1. CsAuSe3 (space group C2/c), +1.2% shear strain between [001] and [010]: PET-OMAD-S (machine-learned potential) energy relative to the unstrained cell 0.064 meV/atom, shear stress 0.051 GPa
2. tetragonal KSr2AsO (space group P4/mmm, #123): r²SCAN+rVV10 calculated smallest direct gap 1.029 eV
3. monoclinic Li2AcAlTe2SeS (space group Cm, #8): r2SCAN mean electronic relative permittivity 6.298, long-wavelength refractive index (mean over directions) 2.510
4. W4MoC5 (space group P-6m2): PBEsol bulk modulus 402 GPa